Simulation summary

| crystal | space group | functional | Fröhlich α for holes | Fröhlich coupling constant αe |
|---|---|---|---|---|
| perovskite YGaO3 | Pnma | DFT (r2SCAN) | 4.4 | 1.7 |